Compound & Space group & Theory & Nearest-neighbour C–Cl distance [Å] \\
\hline
C$_{10}$H$_{13}$Cl$_{2}$N$_{3}$O$_{4}$ & P-1 & r2SCAN+rVV10 & 1.73 \\